Computed values

HSE06 predicts that a P vacancy near the interface of HfO2 on In-terminated InP(001) (4.9 Å into the InP from interface 2, the lower cation-terminated (001) face of InP against HfO2, at a site bonded to 4 In) (remark: one site in one model; a metastable level; this method missed its lab check) has an E_t − E_v (+1/0), InP of 1.05 eV, an E_CBM(InP) − ε(+1/0) of 0.27 eV, a thermodynamic charge-state transition energy (+1/0) measured from the valence band top of amorphous HfO2 of 2.58 eV, a CTL (+1/0) depth below the a-HfO2 CBM of 2.98 eV, an E_t − E_v (0/-1), InP of 0.72 eV and an E_CBM(InP) − ε(0/-1) of 0.60 eV.